Nb$_4$Co$_5$Bi$_5$ (I$\bar{4}$, tetragonal) / r2SCAN / number of 6p electrons per bismuth atom in filled states 3.5 / occupied Bi 6p band center relative to the valence band maximum -3.18 eV